Calculated properties

When substitutional Zn on the Al site in YAl₂N₃ [Cmc2₁, No. 36] (25% Zn doping) is calculated with DFT-PBEsol, the length of lattice vector a is 10.27 angstrom, the b lattice parameter is 5.813 angstrom, the c-axis length is 5.076 angstrom, the avg. dopant–NN distance (4 neighbors) is 2.022 angstrom and the lattice volume change on a per-atom basis is 2.188 %.
When InGaP₂ [Cm, No. 8] is calculated with DFT-PBE, the length of lattice vector a is 15.03 angstrom, the b lattice parameter is 4.039 angstrom and the c-axis length is 9.680 angstrom.
When substitutional Ge on the Ga site in chalcopyrite CuGaSe₂ [I4̄2d, No. 122] (substitution level 1/8) is calculated with DFT-PBE, the length of lattice vector a is 5.704 angstrom, the c-axis length is 11.34 angstrom, the avg. dopant–NN distance (4 neighbors) is 2.579 angstrom and the lattice volume change on a per-atom basis is 0.965 %.
We ran PBE+D3(BJ) on WMoSe4 [P-6m2] (under -1.2% of biaxial strain in the (0001) plane) and found that its length of lattice vector a is 3.240 angstrom and its c-axis length is 12.82 angstrom.
We ran DFT-PBE on Li substituting for Ni (site 1 of 3) in FeNi5O6 [C2/m] (1 in 10) (remark: not the ground state) and found that its length of lattice vector a is 15.52 angstrom, its b lattice parameter is 2.984 angstrom, its c-axis length is 5.173 angstrom, its avg. dopant–NN distance (6 neighbors) is 2.166 angstrom and its lattice volume change on a per-atom basis is -1.258 %.
When BaCaSb₄ [Pm, No. 6] is calculated with DFT-PBEsol, the length of lattice vector a is 4.745 angstrom, the b lattice parameter is 4.318 angstrom and the c-axis length is 9.265 angstrom.
We ran DFT-PBEsol on B substituting for Si (next to 4 N) in La2Si3N4O3 [P-421m] (8.33% B) and found that its length of lattice vector a is 7.714 angstrom, its c-axis length is 5.105 angstrom, its avg. dopant–NN distance (4 neighbors) is 1.593 angstrom and its lattice volume change on a per-atom basis is -1.290 %.
When Fe₂Ni [P3̄m1, No. 164] is calculated with DFT-PBEsol, the length of lattice vector a is 3.962 angstrom, the c-axis length is 2.417 angstrom, the D_calc is 8.610 g/cm3, the average distance from each atom to its closest neighbor is 2.407 angstrom and the shortest nearest-neighbor distance is 2.401 angstrom.